First-principles data

We ran r2SCAN on Sc6PtCd (F4132, No. 210) and found that its bulk modulus is 75 GPa.

We ran r2SCAN on Sr2La4Ni7Ru5 (C2/m) and found that its bulk modulus is 112 GPa.

When LiMg4Zn2AlTe8 (I-4m2, No. 119) is calculated with r2SCAN, the bulk modulus is 37 GPa.

We ran r2SCAN on CrFe3Co4 (R-3m, No. 166) and found that its bulk modulus is 209 GPa.

We ran r2SCAN on PtGaSe (P21/c, No. 14) and found that its bulk modulus is 120 GPa.

We ran r2SCAN+U on NaNd2FeO6 (P21, No. 4) and found that its bulk modulus is 122 GPa.

We ran r2SCAN on Hf3NbO (Pm-3m) and found that its bulk modulus is 162 GPa.

We ran r2SCAN on TaVB2 (Pmc21, No. 26) and found that its bulk modulus is 290 GPa.

When Ti2VBC2 (Cmcm, No. 63) is calculated with r2SCAN, the bulk modulus is 259 GPa.

We ran r2SCAN+U on MgInO2 (R-3m, No. 166) and found that its bulk modulus is 106 GPa.

When Y2GaIrW2O12 (P21) is calculated with r2SCAN, the bulk modulus is 184 GPa.

When Ti2Si (I4/mcm) is calculated with PBEsol, the bulk modulus is 149 GPa.

When monocalcium aluminate (Pmmn, No. 59) is calculated with r2SCAN, the bulk modulus is 156 GPa.

When MgHg4S5 (I-4m2, No. 119) is calculated with r2SCAN+rVV10, the bulk modulus is 62 GPa.

We ran PBEsol on HfNb4C3NH (Cm) and found that its bulk modulus is 273 GPa.

When bismuth niobate (C2/c, No. 15) is calculated with r2SCAN, the bulk modulus is 138 GPa.

When hafnium silicon selenide (P4/nmm, No. 129) is calculated with r2SCAN, the bulk modulus is 51 GPa.

When Cu18Ni4Te15 (P4mm) is calculated with r2SCAN, the bulk modulus is 39 GPa.

When In4GaAs5 (R3m, No. 160) is calculated with r2SCAN+rVV10, the bulk modulus is 62 GPa.

When CaMgPd (Pnma, No. 62) is calculated with r2SCAN, the bulk modulus is 55 GPa.

When Ba3SnTe5 (I4/mcm) is calculated with r2SCAN+rVV10, the bulk modulus is 28 GPa.

We ran r2SCAN+rVV10 on CsCdHfPSe2 (Cmcm, No. 63) and found that its bulk modulus is 36 GPa.

We ran r2SCAN on Ag2GeO3 (I4/m) and found that its bulk modulus is 37 GPa.

When Zr3Al (Pm-3n, No. 223) is calculated with r2SCAN, the bulk modulus is 102 GPa.